DFT results

formula	space group	system	functional	remark	result
monoclinic HfO2	-	complex formed by F incorporated on the O sublattice and Lu incorporated on the Hf sublattice (FO–LuHf), global-minimum configuration found for each charge state	HSE06	not checked against measurements	acceptor ionization energy (0/1-) 5.65 eV; d(ET − EV)/dp, 0/-1 level 14 meV/GPa; linear pressure coefficient of E_CBM − ε(0/-1) -14 meV/GPa
4H-CSi	-	complex formed by As incorporated on the Si sublattice and interstitial C (As(Si)–C(i)), global-minimum configuration found for each charge state	DD-r2SCAN	not checked against measurements	acceptor ionization energy (0/1-) 2.32 eV; d(ET − EV)/dp, 0/-1 level 4 meV/GPa; linear pressure coefficient of E_CBM − ε(0/-1) -1 meV/GPa
ordered In0.5Al0.5P	P-4m2	Fe incorporated on the Al sublattice (FeAl)	r2SCAN with HSE06 band edges	less sure for a partly filled d or f shell; this method missed its lab check	acceptor ionization energy (0/1-) 1.11 eV; charge-state transition level (0/1-) under the CBM 1.15 eV
c-BN	-	copper incorporated on the boron sublattice, total spin moment of 3 μB in the +1 charge state and 2 μB in the 0 charge state	HSE06	-	charge-state transition level (1+/0) referenced to the VBM 0.70 eV; donor ionization energy (1+/0) 5.09 eV